DFT results

According to r²SCAN, Cu on the Si site at the tetragonal MoSi2(110)/Si-terminated 3C-SiC(111) coincidence interface (area per solute 0.71 nm², supercell with 4:9 surface cells, rotation angle 0.1°, in-plane strains in SiC of -2% and -2.3%) (remark: not checked against measurements; an idealized interface, with no sites tried inside the SiC; includes a transfer of charge that parted faces wouldn't have) has a surface segregation energy from a substitutional site in bulk MoSi2 to the SiC fracture surface (negative if favorable) of 0.16 eV.
According to r²SCAN, Sb substituting for Si at the coincidence interface of tetragonal MoSi2(110) with N-terminated TiN(111) (one solute atom per 0.71 nm², matched at 4:9 surface cells, rotated by 0.1°, TiN strained by 0.9% and 0.6%) (remark: not checked against measurements; an idealized interface, with no sites tried inside the TiN; the fracture surfaces are metastable) has a surface segregation energy of a substitutional solute from bulk MoSi2 onto the MoSi2 fracture surface (< 0 when bound) of -3.22 eV.